[r²SCAN] W3GeSi5 in Fmm2, V substituting for W (next to 1 Ge and 9 Si), 1 in 9 (remark: doubtful): density of electronic states g(E) within roughly 0.4 eV on either side of the Fermi level = 0.169 states/eV per atom
[r²SCAN] GeSc2Se2Te2 in R3m: density of electronic states g(E) within roughly 0.4 eV on either side of the Fermi level = 0.197 states/eV per atom
[PBE] A15 V3Co, Ni_Co defect, on 1 of 8 sublattice sites: density of electronic states g(E) within roughly 0.4 eV on either side of the Fermi level = 1.008 states/eV per atom
[r2SCAN+rVV10] PtTe in R-3m, neutral Pt vacancy, 28-atom cell: density of electronic states g(E) within roughly 0.4 eV on either side of the Fermi level = 0.460 states/eV per atom